Relaxed structures from a DFT study of a free-standing (-111) film of 6 cation layers cut from monoclinic (P21/c) HfO2; with 2 H2O taken up on each face, doped with 2 La for Hf and 1 O vacancy per 44 Å² cell

They can include metastable forms, forms that only their symmetry keeps from distorting, and reference structures, such as a clean host or a free molecule. Many lattices were held, and may come from another functional. Learned potentials proposed many of the starting structures, and made any amorphous part.

A film (8 H, 22 Hf, 2 La and 51 O atoms), relaxed in r2SCAN+rVV10:
83
Lattice="6.6928 0 0 3.2212 6.5086 0 0 0 35.3" pbc="T T F"
H 1.628 0.691 7.011
H 5.09 0.098 7.169
H 3.874 1.09 7.213
O 4.884 1.04 7.26
O 2.287 1.129 7.556
H 1.787 3.34 7.786
O 8.534 4.204 8.229
O 5.603 3.498 8.779
O 3.466 6.471 8.947
Hf 3.693 4.38 9.331
Hf 5.439 1.468 9.422
O 3.492 2.346 9.473
Hf 2.144 0.791 9.608
O 7.298 6.365 9.582
Hf 7.097 4.377 9.909
O 7.389 2.208 10.198
O 5.191 5.311 10.488
O 2.372 4.498 10.813
O 5.236 1.74 11.45
O 2.421 1.045 11.837
O 6.908 4.131 12.034
Hf 7.154 1.934 12.344
O 3.487 6.421 12.539
Hf 5.417 5.553 12.635
Hf 8.879 4.865 12.815
O 4.13 3.97 12.89
Hf 3.935 1.95 13.033
O 7.383 6.272 13.366
O 1.955 2.867 13.572
O 5.866 2.073 13.933
O 5.219 5.944 14.628
O 9.128 5.145 14.988
O 3.696 1.728 15.181
Hf 7.156 6.053 15.506
O 6.957 4.024 15.619
Hf 2.2 3.136 15.763
Hf 5.665 2.47 15.927
O 0.91 1.581 16.076
Hf 3.926 6.062 16.204
O 4.17 3.876 16.501
O 5.429 0.468 16.717
O 5.87 6.155 17.09
O 1.996 3.573 17.748
O 5.909 2.758 18.125
O 3.695 5.847 18.341
Hf 3.938 3.663 18.646
O 3.738 1.631 18.755
Hf 5.669 0.758 18.907
Hf 2.455 0.066 19.068
O 7.613 5.704 19.218
Hf 7.403 3.684 19.338
O 0.957 1.493 19.618
O 5.436 4.584 19.855
O 2.649 3.747 20.226
O 5.483 1.175 20.91
O 2.699 0.373 21.247
O 7.166 3.46 21.493
Hf 0.752 1.256 21.708
O 3.74 5.759 21.889
Hf 5.676 4.888 22.085
Hf 2.445 4.205 22.222
O 4.399 3.312 22.4
Hf 4.171 1.289 22.511
O 7.675 5.654 22.738
O 2.197 2.159 22.955
O 6.212 1.404 23.424
H 6.469 2.281 23.815
O 5.505 5.356 24.045
O 2.558 4.413 24.332
O 3.863 1.05 24.6
Hf 7.437 5.364 24.891
O 7.083 3.318 24.985
Hf 2.309 2.369 25.123
La 4.085 5.353 25.916
O 1.259 1.131 26.235
La 5.645 1.922 26.251
O 8.653 6.182 26.32
O 3.578 3.067 26.489
O 6.34 5.141 26.821
H 6.739 5.84 27.349
H 6.865 3.873 27.858
H 7.808 2.656 28.115
O 6.915 2.982 28.289

A film (8 H, 22 Hf, 2 La and 51 O atoms), relaxed in r2SCAN+rVV10:
83
Lattice="6.6928 0 0 3.2212 6.5086 0 0 0 36" pbc="T T F"
H 1.659 0.689 6.994
H 5.121 0.097 7.147
O 4.914 1.039 7.241
H 3.903 1.088 7.195
O 2.318 1.127 7.539
H 1.818 3.334 7.769
O 8.565 4.198 8.212
O 5.634 3.495 8.759
O 3.497 6.467 8.927
Hf 3.724 4.376 9.312
Hf 5.469 1.465 9.403
O 3.523 2.343 9.456
Hf 2.174 0.787 9.59
O 7.328 6.361 9.561
Hf 7.128 4.374 9.889
O 7.42 2.204 10.179
O 5.222 5.307 10.47
O 2.403 4.494 10.795
O 5.267 1.736 11.432
O 2.453 1.041 11.818
O 6.939 4.127 12.015
Hf 7.185 1.93 12.325
O 3.519 6.417 12.519
Hf 5.449 5.548 12.616
Hf 8.91 4.861 12.796
O 4.162 3.966 12.872
Hf 3.966 1.946 13.014
O 7.415 6.268 13.348
O 1.986 2.863 13.554
O 5.897 2.068 13.914
O 5.25 5.942 14.61
O 9.16 5.142 14.97
O 3.728 1.725 15.163
Hf 7.187 6.05 15.487
O 6.989 4.021 15.598
Hf 2.231 3.133 15.744
Hf 5.696 2.467 15.909
O 0.941 1.578 16.059
Hf 3.957 6.059 16.185
O 4.201 3.873 16.483
O 5.46 0.465 16.698
O 5.902 6.15 17.072
O 2.027 3.572 17.731
O 5.94 2.757 18.107
O 3.726 5.844 18.323
Hf 3.968 3.661 18.628
O 3.768 1.629 18.734
Hf 5.7 0.757 18.889
Hf 2.486 0.064 19.05
O 7.645 5.702 19.202
Hf 7.434 3.682 19.321
O 0.988 1.491 19.599
O 5.467 4.582 19.839
O 2.681 3.743 20.21
O 5.512 1.178 20.891
O 2.73 0.372 21.23
O 7.196 3.459 21.476
Hf 0.783 1.255 21.69
O 3.77 5.757 21.865
Hf 5.705 4.887 22.066
Hf 2.475 4.205 22.206
O 4.43 3.314 22.389
Hf 4.201 1.289 22.494
O 7.7 5.653 22.723
O 2.23 2.16 22.938
O 6.24 1.395 23.401
H 6.51 2.274 23.79
O 5.529 5.369 24.029
O 2.589 4.43 24.314
O 3.894 1.054 24.587
O 7.114 3.314 24.913
Hf 7.458 5.357 24.869
Hf 2.344 2.383 25.108
La 4.115 5.376 25.896
O 1.266 1.156 26.206
La 5.679 1.925 26.202
O 8.656 6.168 26.323
O 3.631 3.095 26.446
O 6.357 5.09 26.831
H 6.992 5.642 27.307
H 6.155 3.93 28.062
O 5.971 3.084 28.558
H 5.132 3.23 29.006

A film (8 H, 22 Hf, 2 La and 51 O atoms), relaxed in r2SCAN+rVV10:
83
Lattice="6.6928 0 0 3.2212 6.5086 0 0 0 35.2" pbc="T T F"
H 1.625 0.732 6.995
H 5.087 0.131 7.146
H 3.874 1.126 7.196
O 4.884 1.073 7.241
O 2.285 1.168 7.54
H 1.794 3.356 7.774
O 8.537 4.223 8.213
O 5.605 3.522 8.763
O 3.469 6.496 8.929
Hf 3.696 4.405 9.314
Hf 5.441 1.492 9.406
O 3.495 2.372 9.463
Hf 2.146 0.816 9.591
O 7.299 6.389 9.557
Hf 7.101 4.402 9.891
O 7.392 2.232 10.182
O 5.194 5.336 10.472
O 2.374 4.528 10.796
O 5.24 1.756 11.435
O 2.425 1.066 11.821
O 6.911 4.153 12.017
Hf 7.157 1.955 12.327
O 3.492 6.443 12.528
Hf 5.421 5.574 12.619
Hf 8.883 4.885 12.799
O 4.134 3.99 12.869
Hf 3.939 1.971 13.017
O 7.388 6.292 13.351
O 1.959 2.887 13.557
O 5.869 2.096 13.916
O 5.224 5.959 14.614
O 9.133 5.164 14.973
O 3.701 1.746 15.165
Hf 7.161 6.072 15.49
O 6.963 4.043 15.606
Hf 2.205 3.155 15.749
Hf 5.67 2.488 15.912
O 0.915 1.598 16.059
Hf 3.931 6.079 16.189
O 4.174 3.894 16.487
O 5.434 0.487 16.702
O 5.876 6.172 17.076
O 2 3.595 17.735
O 5.915 2.777 18.108
O 3.699 5.864 18.326
Hf 3.943 3.681 18.634
O 3.743 1.648 18.742
Hf 5.675 0.779 18.891
Hf 2.459 0.079 19.053
O 7.62 5.726 19.211
Hf 7.405 3.706 19.323
O 0.965 1.512 19.596
O 5.442 4.602 19.842
O 2.654 3.763 20.213
O 5.497 1.212 20.894
O 2.692 0.397 21.235
O 7.163 3.465 21.478
Hf 0.769 1.306 21.683
O 3.754 5.778 21.873
Hf 5.674 4.894 22.105
Hf 2.448 4.223 22.209
O 4.422 3.309 22.397
Hf 4.155 1.295 22.473
O 7.661 5.659 22.707
O 2.199 2.203 22.93
O 6.231 1.206 23.447
H 6.347 0.253 23.595
O 5.505 5.356 24.064
O 2.623 4.524 24.288
O 3.864 1.078 24.541
Hf 7.454 5.409 24.899
Hf 2.322 2.424 25.098
O 7.19 3.419 25.054
La 5.686 1.986 26.049
La 4.115 5.371 26.001
O 1.286 1.155 26.168
O 8.697 6.243 26.282
O 3.605 3.091 26.454
O 6.382 5.265 26.846
H 6.835 5.943 27.357
H 6.806 3.913 27.819
H 7.716 2.672 28.075
O 6.817 3 28.205

A film (8 H, 22 Hf, 2 La and 51 O atoms), relaxed in r2SCAN+rVV10:
83
Lattice="6.6928 0 0 3.2212 6.5086 0 0 0 35.2" pbc="T T F"
H 1.564 0.893 7.023
H 5.015 0.261 7.155
H 3.813 1.267 7.22
O 4.822 1.204 7.26
O 2.224 1.326 7.573
H 1.75 3.446 7.809
O 8.487 4.318 8.24
O 5.55 3.626 8.787
O 0.199 0.099 8.945
Hf 3.642 4.514 9.339
Hf 5.388 1.599 9.428
O 3.444 2.484 9.516
Hf 2.093 0.925 9.619
O 7.237 6.496 9.553
Hf 7.046 4.512 9.911
O 7.338 2.341 10.213
O 5.139 5.446 10.495
O 2.312 4.668 10.813
O 5.193 1.822 11.46
O 2.373 1.158 11.849
O 6.859 4.258 12.036
Hf 7.103 2.057 12.352
O 0.226 0.043 12.601
Hf 5.37 5.67 12.652
O 4.07 4.085 12.849
Hf 8.832 4.989 12.82
Hf 3.893 2.07 13.036
O 7.338 6.388 13.394
O 1.907 2.991 13.571
O 5.808 2.254 13.929
O 5.188 5.966 14.659
O 9.079 5.238 15.007
O 3.659 1.825 15.181
Hf 7.108 6.151 15.536
Hf 2.16 3.224 15.749
O 6.922 4.135 15.753
O 0.841 1.657 15.965
Hf 5.624 2.549 15.95
Hf 3.882 6.16 16.226
O 4.132 3.965 16.527
O 5.38 0.551 16.772
O 5.815 6.406 17.109
O 1.99 3.437 17.751
O 5.841 2.761 18.149
O 3.658 5.904 18.345
Hf 3.887 3.697 18.667
Hf 5.674 0.759 19.019
Hf 2.388 0.166 19.118
O 3.799 1.695 19.182
O 7.525 5.737 19.167
Hf 7.372 3.695 19.314
O 0.88 1.583 19.698
O 5.372 4.668 19.855
O 2.56 3.905 20.142
O 5.798 0.464 21.148
O 2.401 0.312 21.276
O 7.021 3.452 21.449
Hf 0.747 1.432 22.044
Hf 5.63 4.888 22.008
O 4.292 3.562 22.219
La 8.999 4.668 22.289
La 4.095 1.377 22.658
O 4.233 6.047 23.246
O 2.093 2.384 23.282
O 6.922 5.461 23.494
O 6.162 1.741 23.625
O 2.43 4.66 24.663
O 3.936 1.142 25.142
Hf 4.075 5.706 25.292
Hf 2.516 2.708 25.43
O 4.549 3.631 25.403
Hf 7.482 5.596 25.479
O 1.206 1.174 25.616
Hf 5.939 2.047 25.626
O 7.281 3.587 25.951
O 9.111 6.463 26.331
O 5.736 5.626 26.674
H 5.715 4.727 27.035
O 2.92 2.898 27.463
O 5.285 2.241 27.766
H 4.263 2.512 27.768
H 2.227 2.681 28.09
H 5.351 1.373 28.177

A film (8 H, 22 Hf, 2 La and 51 O atoms), relaxed in r2SCAN+rVV10:
83
Lattice="6.6928 0 0 3.2212 6.5086 0 0 0 35.2" pbc="T T F"
H 1.561 0.9 6.976
H 5.014 0.272 7.109
O 4.82 1.215 7.21
H 3.81 1.276 7.171
O 2.221 1.334 7.524
H 1.744 3.465 7.758
O 8.482 4.336 8.191
O 5.546 3.642 8.737
O 0.194 0.115 8.897
Hf 3.637 4.53 9.291
Hf 5.384 1.615 9.378
O 4.012 0.004 9.506
O 3.44 2.5 9.466
Hf 2.089 0.941 9.57
Hf 7.041 4.528 9.862
O 7.334 2.357 10.164
O 5.135 5.461 10.446
O 9 4.683 10.764
O 5.189 1.836 11.41
O 2.368 1.173 11.801
O 6.854 4.273 11.988
Hf 7.099 2.071 12.303
O 0.222 0.057 12.554
Hf 5.366 5.684 12.604
O 4.066 4.099 12.799
Hf 8.827 5.003 12.772
Hf 3.889 2.083 12.988
O 7.333 6.401 13.346
O 1.903 3.004 13.523
O 5.804 2.267 13.88
O 5.184 5.976 14.612
O 9.074 5.25 14.959
O 3.655 1.834 15.133
Hf 7.103 6.162 15.489
Hf 2.155 3.234 15.7
O 6.917 4.144 15.702
O 0.837 1.666 15.916
Hf 5.62 2.559 15.901
Hf 3.88 6.168 16.179
O 4.127 3.974 16.476
O 5.377 0.559 16.727
O 5.812 6.413 17.065
O 1.985 3.452 17.701
O 5.835 2.773 18.098
O 3.654 5.906 18.298
Hf 3.883 3.704 18.617
Hf 5.671 0.766 18.966
Hf 2.383 0.172 19.077
O 3.796 1.699 19.13
O 7.523 5.741 19.134
Hf 7.368 3.696 19.268
O 0.873 1.588 19.638
O 5.367 4.671 19.811
O 2.558 3.898 20.096
O 5.801 0.473 21.101
O 2.391 0.324 21.232
O 7.018 3.453 21.408
Hf 0.732 1.436 22.02
Hf 5.626 4.897 21.961
O 4.287 3.574 22.196
La 8.996 4.688 22.229
La 4.103 1.383 22.612
O 4.24 6.058 23.207
O 2.091 2.39 23.255
O 6.921 5.47 23.434
O 6.155 1.728 23.598
O 2.418 4.677 24.591
O 3.913 1.145 25.09
Hf 2.483 2.712 25.321
Hf 4.058 5.718 25.251
O 4.492 3.635 25.408
Hf 7.469 5.603 25.427
O 1.186 1.184 25.615
Hf 5.906 2.052 25.658
O 7.285 3.596 25.885
O 9.096 6.444 26.288
O 5.726 5.623 26.626
H 5.699 4.73 27.004
O 2.898 2.764 27.467
O 5.292 2.278 27.681
H 3.936 2.531 27.672
H 2.318 2.229 28.017
H 5.477 1.508 28.224

A film (8 H, 22 Hf, 2 La and 51 O atoms), relaxed in r2SCAN+rVV10:
83
Lattice="6.6928 0 0 3.2212 6.5086 0 0 0 35" pbc="T T F"
H 1.582 0.853 7.001
H 5.032 0.217 7.131
H 3.831 1.225 7.197
O 4.841 1.161 7.236
O 2.242 1.286 7.55
H 1.769 3.4 7.787
O 8.506 4.272 8.219
O 5.568 3.582 8.764
O 0.218 0.056 8.921
Hf 3.659 4.47 9.319
Hf 5.408 1.554 9.404
O 3.464 2.441 9.498
O 7.255 6.452 9.525
Hf 2.113 0.881 9.595
Hf 7.064 4.469 9.888
O 7.357 2.297 10.19
O 5.157 5.402 10.472
O 2.328 4.63 10.791
O 5.212 1.77 11.436
O 2.389 1.111 11.826
O 6.875 4.213 12.012
Hf 7.12 2.012 12.327
Hf 5.386 5.623 12.63
O 3.464 6.508 12.59
O 4.083 4.039 12.817
Hf 8.846 4.944 12.8
Hf 3.908 2.024 13.012
O 7.352 6.34 13.376
O 1.923 2.945 13.548
O 5.822 2.223 13.902
O 5.205 5.9 14.638
O 9.09 5.185 14.988
O 3.675 1.773 15.153
Hf 7.116 6.101 15.521
Hf 2.178 3.169 15.73
O 6.945 4.085 15.754
O 0.854 1.606 15.921
Hf 5.644 2.5 15.919
Hf 3.895 6.11 16.201
O 4.153 3.91 16.493
O 5.399 0.512 16.742
O 5.807 6.371 17.081
O 2.031 3.339 17.741
O 5.868 2.723 18.144
O 3.668 5.817 18.316
Hf 3.939 3.63 18.627
Hf 5.649 0.682 18.973
O 7.522 5.625 18.995
Hf 2.395 0.083 19.099
O 3.783 1.616 19.077
Hf 7.443 3.626 19.302
O 0.847 1.463 19.678
O 5.37 4.611 19.906
O 2.645 3.854 20.13
O 5.481 0.379 21.094
O 2.629 0.218 21.292
O 7.248 3.584 21.455
Hf 5.751 4.767 22.017
O 4.654 3.081 22.112
La 0.681 1.36 22.205
La 2.533 4.493 22.314
Hf 4.124 1.159 22.487
O 2.525 2.152 23.333
O 7.155 5.625 23.288
O 4.454 5.569 23.468
O 5.666 1.048 23.784
O 2.388 4.427 24.654
O 6.916 3.337 25.105
Hf 7.391 5.359 25.343
Hf 2.358 2.458 25.437
O 3.707 0.889 25.518
Hf 3.955 5.418 25.488
O 1.001 0.946 25.673
Hf 5.676 1.766 25.718
O 4.275 3.345 25.849
O 8.947 6.154 26.414
O 5.732 5.345 26.726
H 5.806 6.237 27.098
O 1.873 3.086 27.368
H 5.746 3.393 27.739
O 6.146 2.507 27.767
H 7.155 2.709 27.773
H 2.495 3.451 27.999

A film (8 H, 22 Hf, 2 La and 51 O atoms), relaxed in r2SCAN+rVV10:
83
Lattice="6.6928 0 0 3.2212 6.5086 0 0 0 35.2" pbc="T T F"
H 1.574 0.877 6.986
H 5.026 0.242 7.117
H 3.825 1.25 7.18
O 4.835 1.186 7.219
O 2.235 1.31 7.534
H 1.761 3.428 7.769
O 8.498 4.3 8.2
O 5.561 3.608 8.747
O 0.21 0.083 8.905
Hf 3.652 4.497 9.301
Hf 5.4 1.582 9.388
O 3.456 2.468 9.48
O 7.248 6.479 9.51
Hf 2.105 0.908 9.579
Hf 7.057 4.496 9.871
O 7.35 2.324 10.174
O 5.15 5.429 10.454
O 2.322 4.655 10.774
O 5.205 1.799 11.42
O 2.382 1.139 11.809
O 6.869 4.241 11.995
Hf 7.114 2.039 12.311
O 0.236 0.026 12.569
Hf 5.38 5.651 12.613
O 4.078 4.066 12.802
Hf 8.84 4.971 12.783
Hf 3.902 2.051 12.996
O 7.346 6.368 13.359
O 1.917 2.973 13.532
O 5.817 2.248 13.886
O 5.199 5.934 14.62
O 9.085 5.215 14.971
O 3.67 1.802 15.137
Hf 7.111 6.131 15.503
Hf 2.174 3.2 15.712
O 6.939 4.115 15.733
O 0.851 1.636 15.909
Hf 5.64 2.53 15.902
Hf 3.89 6.14 16.185
O 4.15 3.941 16.474
O 5.394 0.542 16.725
O 5.802 6.394 17.065
O 2.027 3.378 17.722
O 5.865 2.756 18.129
O 3.662 5.848 18.3
Hf 3.936 3.663 18.608
Hf 5.64 0.715 18.957
O 3.775 1.648 19.042
O 7.517 5.656 18.98
Hf 2.392 0.113 19.082
Hf 7.442 3.659 19.282
O 0.845 1.492 19.654
O 5.363 4.641 19.894
O 2.648 3.884 20.116
O 5.456 0.43 21.078
O 2.635 0.252 21.282
O 7.251 3.617 21.427
Hf 5.753 4.792 22
O 4.672 3.099 22.132
La 7.371 1.392 22.158
La 2.532 4.532 22.3
Hf 4.113 1.18 22.51
O 2.503 2.226 23.297
O 7.161 5.632 23.271
O 4.461 5.595 23.448
O 5.705 1.043 23.754
O 2.395 4.481 24.66
O 6.915 3.376 25.114
Hf 7.397 5.424 25.348
O 3.71 0.935 25.37
Hf 2.356 2.503 25.399
Hf 3.967 5.49 25.46
O 1.016 0.989 25.59
Hf 5.677 1.812 25.656
O 4.263 3.369 25.891
O 8.953 6.235 26.413
O 5.739 5.348 26.666
H 5.653 4.443 27.002
O 1.79 3.206 27.318
H 7.237 2.635 27.723
O 6.263 2.22 27.778
H 2.444 3.448 27.977
H 6.348 1.364 28.214

A film (8 H, 22 Hf, 2 La and 51 O atoms), relaxed in r2SCAN+rVV10:
83
Lattice="6.6928 0 0 3.2212 6.5086 0 0 0 34.9" pbc="T T F"
H 1.615 0.71 7.022
H 5.08 0.126 7.184
H 3.86 1.114 7.227
O 4.871 1.067 7.276
O 2.274 1.149 7.568
H 1.771 3.374 7.803
O 8.518 4.237 8.248
O 5.587 3.531 8.796
O 3.45 6.5 8.963
Hf 3.678 4.411 9.349
Hf 5.423 1.5 9.436
O 3.476 2.376 9.481
Hf 2.128 0.821 9.62
O 7.284 6.396 9.601
Hf 7.083 4.408 9.926
O 7.374 2.239 10.209
O 5.177 5.343 10.506
O 2.358 4.521 10.834
O 5.221 1.776 11.462
O 2.405 1.081 11.851
O 6.893 4.159 12.051
Hf 7.141 1.966 12.355
O 3.472 6.45 12.543
Hf 5.4 5.584 12.65
Hf 8.863 4.898 12.837
O 4.117 4.001 12.917
Hf 3.919 1.979 13.044
O 7.362 6.303 13.376
O 1.94 2.898 13.602
O 5.855 2.087 13.939
O 5.195 5.993 14.643
O 9.107 5.186 15.004
O 3.675 1.76 15.191
Hf 7.13 6.088 15.524
O 6.946 4.052 15.621
Hf 2.186 3.175 15.783
Hf 5.632 2.51 15.924
O 0.905 1.625 16.14
Hf 3.914 6.087 16.23
O 4.13 3.912 16.503
O 5.408 0.503 16.725
O 5.864 6.139 17.115
O 1.996 3.728 17.813
O 5.848 2.799 18.048
O 3.652 5.9 18.372
O 3.675 1.661 18.686
Hf 3.912 3.677 18.713
Hf 5.646 0.819 18.888
Hf 2.374 0.151 19.098
Hf 7.277 3.724 19.236
O 0.945 1.629 19.541
O 7.647 5.815 19.488
O 5.467 4.642 19.638
O 5.485 1.784 20.701
O 3.151 3.738 20.654
O 2.195 0.263 21.218
O 7.264 3.577 21.273
Hf 7.263 1.472 21.798
La 5.25 4.519 22.088
O 9.729 6.146 22.156
La 4.023 1.122 22.341
Hf 8.783 4.367 22.361
O 2.066 2.36 23.038
O 7.259 5.437 23.047
O 5.887 2.24 23.368
O 5.202 5.304 24.244
O 2.543 4.457 24.4
O 3.79 1.104 24.776
Hf 7.133 5.459 25.158
O 0.867 0.993 25.277
Hf 2.306 2.495 25.296
Hf 5.683 1.909 25.456
O 7.12 3.501 25.562
Hf 3.907 5.451 25.683
O 4.158 3.354 26.068
O 8.732 6.336 26.136
O 5.729 5.733 26.788
H 2.522 0.138 27.164
O 2.167 1.934 27.323
O 6.23 2.141 27.665
H 7.234 2.065 27.69
H 6.05 3.077 27.83
H 2.837 2.345 27.878

A film (8 H, 22 Hf, 2 La and 51 O atoms), relaxed in r2SCAN+rVV10:
83
Lattice="6.6928 0 0 3.2212 6.5086 0 0 0 34.9" pbc="T T F"
H 1.676 0.664 6.982
H 5.141 0.116 7.151
H 3.906 1.09 7.19
O 4.919 1.055 7.239
O 2.334 1.106 7.525
H 1.807 3.402 7.743
O 8.562 4.258 8.196
O 5.632 3.546 8.748
O 3.496 6.506 8.927
Hf 3.726 4.419 9.299
Hf 5.467 1.509 9.391
O 3.52 2.381 9.416
Hf 2.174 0.827 9.585
O 7.335 6.404 9.58
Hf 7.126 4.416 9.881
O 7.415 2.247 10.158
O 5.22 5.347 10.479
O 2.408 4.509 10.781
O 5.256 1.805 11.417
O 2.446 1.095 11.807
O 6.931 4.173 12.003
Hf 7.176 1.978 12.311
O 3.521 6.458 12.491
Hf 5.447 5.601 12.621
Hf 8.888 4.919 12.77
O 4.171 4.024 12.928
Hf 3.967 1.982 13.014
O 7.387 6.319 13.329
O 1.977 2.912 13.535
O 5.907 2.059 13.904
O 5.263 6.131 14.657
O 9.109 5.204 14.873
O 3.7 1.794 15.17
O 6.941 4.067 15.5
Hf 7.171 6.082 15.553
Hf 2.222 3.213 15.687
Hf 5.639 2.555 15.896
Hf 3.841 6.129 16.064
O 0.997 1.711 16.295
O 4.214 4.031 16.345
O 5.509 0.545 16.455
O 8.76 4.183 17.499
O 6.434 6.134 17.508
O 5.462 2.673 18.025
O 3.849 5.992 18.097
Hf 3.834 3.878 18.596
La 5.298 0.433 18.922
O 3.1 2.032 18.991
La 7.284 3.544 19.134
Hf 2.135 0.274 19.214
O 7.298 1.354 19.862
O 5.322 4.77 19.863
O 2.474 4.613 20.139
O 5.233 1.083 21.115
O 2.568 0.358 21.291
O 7.067 3.509 21.576
Hf 7.122 1.34 21.986
O 4.131 3.359 22.111
Hf 5.525 4.891 22.091
Hf 2.279 4.285 22.229
O 3.627 5.866 22.294
Hf 3.96 1.344 22.624
O 7.466 5.665 22.921
O 2.051 2.225 23.078
O 5.832 1.731 23.523
O 5.352 5.059 24.119
O 2.471 4.4 24.411
O 3.743 1.003 24.76
Hf 7.27 5.336 25.034
O 0.931 0.857 25.318
Hf 2.285 2.425 25.322
O 7.097 3.367 25.506
Hf 5.683 1.761 25.559
Hf 3.983 5.338 25.553
O 4.167 3.253 26.027
O 8.777 6.229 26.146
O 5.798 5.577 26.669
H 5.818 6.465 27.079
O 2.173 1.888 27.352
H 7.292 1.986 27.738
O 6.281 2.08 27.728
H 2.826 2.309 27.918
H 6.127 3.027 27.858

A film (8 H, 22 Hf, 2 La and 51 O atoms), relaxed in r2SCAN+rVV10:
83
Lattice="6.6928 0 0 3.2212 6.5086 0 0 0 35" pbc="T T F"
H 1.584 0.862 6.98
H 5.017 0.179 7.101
O 4.843 1.125 7.213
H 3.835 1.206 7.179
O 2.24 1.288 7.538
H 1.794 3.313 7.798
O 8.518 4.193 8.219
O 5.564 3.521 8.758
O 3.451 6.499 8.9
Hf 3.655 4.409 9.331
Hf 5.419 1.491 9.384
O 3.474 2.381 9.525
O 7.252 6.389 9.478
Hf 2.119 0.822 9.575
Hf 7.07 4.405 9.875
O 7.365 2.237 10.163
O 5.167 5.346 10.469
O 2.311 4.605 10.791
O 5.247 1.665 11.418
O 2.372 1.046 11.803
O 6.87 4.109 12.003
Hf 7.14 1.933 12.321
Hf 5.382 5.532 12.603
O 3.472 6.423 12.645
O 4.068 3.934 12.713
Hf 8.82 4.855 12.822
Hf 3.923 1.937 12.952
O 7.301 6.274 13.312
O 1.907 2.843 13.591
O 5.89 2.111 13.93
O 5.104 5.55 14.653
O 9.099 5.06 14.981
O 3.747 1.915 15.051
Hf 2.209 3.036 15.84
O 7.035 3.765 15.752
La 7.047 6.094 15.765
Hf 5.507 2.606 15.882
Hf 3.819 5.983 16.107
O 1.737 1.136 16.44
O 5.731 0.743 16.585
O 4.063 3.901 16.621
O 1.962 3.66 17.865
O 5.78 2.96 18.214
O 4.036 5.878 18.209
O 7.01 5.723 18.434
Hf 3.86 3.793 18.779
La 5.601 0.647 19.038
O 3.534 1.821 19.081
Hf 2.293 0.265 19.371
Hf 7.25 3.815 19.366
O 0.909 1.721 19.913
O 5.345 4.741 20.11
O 2.432 4.508 20.229
O 5.39 1.207 21.244
O 2.638 0.447 21.44
O 7.13 3.634 21.605
Hf 7.267 1.463 22.049
Hf 5.595 4.979 22.23
O 4.209 3.451 22.297
Hf 2.348 4.376 22.341
O 3.687 5.954 22.286
Hf 4.085 1.443 22.731
O 7.552 5.745 23.038
O 2.132 2.345 23.187
O 5.97 1.823 23.627
O 5.42 5.227 24.252
O 2.572 4.534 24.532
O 3.849 1.131 24.855
Hf 7.363 5.463 25.155
Hf 2.39 2.552 25.43
O 1.036 0.984 25.467
O 7.192 3.493 25.594
Hf 5.791 1.885 25.659
Hf 4.072 5.464 25.699
O 4.273 3.375 26.134
O 8.865 6.358 26.268
O 5.903 5.697 26.803
H 2.708 0.075 27.215
O 2.28 2.05 27.464
H 7.393 2.14 27.846
O 6.382 2.225 27.831
H 2.939 2.476 28.02
H 6.217 3.17 27.956
